DFT results

Bi on Al's site in rhombohedral LaAlO3 in R-3c (net spin 0 μB at charge +2 and 1 μB at charge +1) was studied in DD-r2SCAN + one-dimensional multiphonon theory with HSE06 coupling (remark: one charge is never the lowest (negative U); other routes probably dominate; such values missed their lab check badly, and real capture can be far faster), where its direct multiphonon capture cross-section at 300 K (electron capture at charge +2) equals 6.8e-20 cm².

Within r2SCAN ΔSCF on HSE06 geometries, an O atom (bonded to 1 O at 1.45 Å and 2 Zn at 2.15 to 2.17 Å; bonded to the added O; 5.4 Å into the amorphous InGaZnO4 from the interface) at interstitial O (charge 0; 5.3 Å into the amorphous InGaZnO4 from the interface) in a stack of non-crystalline Al₂O₃ layer over a non-crystalline InGaZnO₄ underlayer (remark: atoms' shifts narrowly missed their lab check; one small model of the interface; includes a wider rearrangement of the stack) is found to have a core-level O 1s binding-energy shift (relative to the mean line inside the amorphous InGaZnO4 without the defect) of 1.33 eV.

Within rev-vdW-DF2, the band of the rock of CH3 bonded to Si (mixed with the antisymmetric Si-C stretch of CH3 bonded to Si; the 3rd highest in wavenumber of 3 such; 2 modes per cell) at the reacting site after the step O-H* + SiMe3(NMe2) → O-SiMe3* + HNMe2 on Ge(100)-(2×1) with 0.5 ML OH and 0.5 ML H (one of each on every dimer, OH all on one side of the row) (1.3 nm² cell) (remark: not checked against measurements; the product may have lower forms) is found to have an infrared intensity (per cell, field normal to the surface) of 0.3 km/mol.

Within HSE06, Nb on Hf's site next to Si on Hf's site in monoclinic HfO2 in P21/c (charge -2, spin 1/2, about C1 symmetry) (remark: may be spin-contaminated) is found to have a net spin on all the Hf atoms of 0.03 electrons, a net spin on all the Nb atoms of 1.51 electrons, a net spin on all the O atoms of 0.07 electrons and a net spin on all the Si atoms of -0.60 electrons.